Simulation summary

hybrid DFT (HSE06) run on Y2HfN3 (space group P-3m1, #164) (remark: without LO-TO splitting) finished: maximum zone-center phonon frequency (no LO-TO splitting) = 523 1/cm